rVV10 predicts that a sheet of Hf2ZrS4Se2 [Cm] (2 layers) (remark: doubtful) has an average electron effective mass of 0.44 m_e.
GGA-PBEsol predicts that AlScMg3SiO8 [Cm] has an average electron effective mass of 0.41 m_e.
rVV10 gives ScBiSb2Se6 [Cm] an average electron effective mass of 0.33 m_e.
GGA-PBEsol gives Li6NCl3 [P-3m1] an average electron effective mass of 0.46 m_e.
WC gives hafnium zirconium selenide (HfZrSe4) [Pc] (remark: doubtful) an average electron effective mass of 1.65 m_e.
r2SCAN meta-GGA gives ScYCO [C2/m] (remark: doubtful) an average electron effective mass of 0.49 m_e.
TASK gives hafnium zirconium titanium sulfide (Hf2ZrTiS8) [Pm] (remark: doubtful) an average electron effective mass of 0.89 m_e.
DFT-LDA predicts that zinc scandium tin nitride (ZnSc2SnN4) [Pm] has an average electron effective mass of 0.20 m_e.